PBEsol run on Ti₃Nb₂Ge₃ (space group P6₃/mcm), neutral Va_Ge defect, 32-atom supercell finished: density of states within about 0.4 eV of the Fermi energy = 0.790 states/eV per atom
PBEsol run on delta-WN (space group P6̄m2), La_W defect, with 12.5% lanthanum finished: density of states within about 0.4 eV of the Fermi energy = 0.445 states/eV per atom
PBEsol run on TaNiSi (space group Pnma) finished: density of states within about 0.4 eV of the Fermi energy = 0.560 states/eV per atom, G_Hill = 105.2 GPa, Hill-averaged Young's modulus = 275.0 GPa, polycrystalline Poisson's ratio ν (Hill average) = 0.307, longitudinal acoustic velocity (polycrystalline average) = 5.785 km/s, polycrystalline shear wave velocity = 3.054 km/s
rVV10 run on Hf₃TiS₄Se₄ (space group P3̄m1), N_S defect (site 2 of 2), 1 of 12 replaced finished: density of states within about 0.4 eV of the Fermi energy = 0.219 states/eV per atom
HSE06 run on Y₂TeS (space group R3m) (remark: doubtful: the average over energy may be far from the value at the Fermi level itself, and can even change the other way) finished: density of states within about 0.4 eV of the Fermi energy = 0.245 states/eV per atom
HSE06 run on MgGa (space group P-1) finished: density of states within about 0.4 eV of the Fermi energy = 0.267 states/eV per atom
HSE06 run on CuAu3In8 (space group P422) finished: density of states within about 0.4 eV of the Fermi energy = 0.305 states/eV per atom, mixing energy relative to AuIn₂ and CuIn₂ in the I4/mcm structure = -5.530 meV/atom
BEEF-vdW run on Ca₂Au₄AgAl₃ (space group P4̄m2), neutral Oᵢ defect, 30-atom supercell finished: density of states within about 0.4 eV of the Fermi energy = 0.403 states/eV per atom
PBEsol run on MnFe₆Ga (space group P6̄m2), neutral Ga_Fe defect (site 2 of 2), 24-atom supercell (remark: doubtful) finished: density of states within about 0.4 eV of the Fermi energy = 1.014 states/eV per atom, spin polarization near EF = -7.19 %, net spin magnetization integrated over the cell = 15.27 Bohr magnetons, maximum atom-resolved spin moment = 2.401 Bohr magnetons
PBEsol run on Ta₃Mo₈ (space group C2/m), W_Ta defect (site 2 of 2), 1 of 9 replaced finished: density of states within about 0.4 eV of the Fermi energy = 0.495 states/eV per atom
PBEsol run on TiRuGe (space group Pnma), neutral Ru_Ti defect, 24-atom supercell finished: density of states within about 0.4 eV of the Fermi energy = 0.593 states/eV per atom
r²SCAN run on TiPd3 (space group I4/mmm), Au substituting for Pd (site 2 of 2), 1 in 24 finished: density of states within about 0.4 eV of the Fermi energy = 0.528 states/eV per atom
PBEsol run on α-Sn (space group Fd3̄m), Nb_Sn defect, with 12.5% niobium finished: density of states within about 0.4 eV of the Fermi energy = 0.584 states/eV per atom
LDA run on LiMnPt₂Sn₂ (space group P4̄m2) finished: density of states within about 0.4 eV of the Fermi energy = 0.602 states/eV per atom, spin polarization near EF = -21.93 %, maximum atom-resolved spin moment = 3.518 Bohr magnetons
HSE12s run on ScHfPt₄Si₂ (space group Amm2), neutral Hf_Pt defect (site 2 of 2), 32-atom supercell finished: density of states within about 0.4 eV of the Fermi energy = 0.271 states/eV per atom
r2SCAN+SOC run on Pd₂Au₃Cu (space group C2/m) finished: density of states within about 0.4 eV of the Fermi energy = 0.425 states/eV per atom